* MnFe8Rh3 (Pmmm), (1 1 3) surface plane: r²SCAN work function 4.7 eV
* Lu5Zr2TiN8 (C2/m): r²SCAN width of the clear window above the lowest plasmon 0.00 eV, width of the hyperbolic range of photon energy 0.00 eV, chroma C* 21, lightness L* 42, redness a* 7, yellowness b* -20
* HfNb6Mo5 (P3m1): r²SCAN density 9.84 g/cm³, cohesive energy 6.16 eV/atom, states at Fermi level 0.985 per eV per atom
* chalcopyrite CaGeN2: r2SCANh calculated least direct gap 4.09 eV, calculated band gap with spin-orbit coupling 4.09 eV, density 4.47 g/cm³, energy above competing phases 9 meV/atom
* Ni3InGa2 (P6/mmm): r²SCAN volume 15 Å³ per atom
* V2CCl2 (P-3m1): r²SCAN shear modulus 15 GPa, Young's modulus 42 GPa
* Cd3MnO4 (Pm-3m): r2SCAN+U density 7.51 g/cm³, energy above competing phases 32 meV/atom
* Cs7Cu7O12(O2)2 (Cmcm), (0 0 1) surface plane: r2SCAN+U ionization potential 4.0 eV
* SnAs (C2/m): HSE06 net moment 0.0 μB per atom
* K2NaAgAl4S8 (P21/c): HSE06 calculated least direct gap 3.90 eV
* Tc7Ni (Pmmn), non-spin-polarized: r²SCAN calculated band gap 0.0 eV
* MgZr2O5 (Cmcm): DD-RSH-CAM with spin-orbit coupling calculated excess of the least direct gap over the band gap by DD-RSH-CAM 0.14 eV
* Li2SiN4S (I-4), (101) surface: r²SCAN (remark: may be polar) surface energy 2.0 J/m²
* InGaS2 (R3m): HSE06 volume 27 Å³ per atom
* NiPdP4 (P-1): r2SCAN+rVV10 net moment 0.0 μB per atom
* Ag3Sn5P6 (I-43m): r²SCAN volume 23 Å³ per atom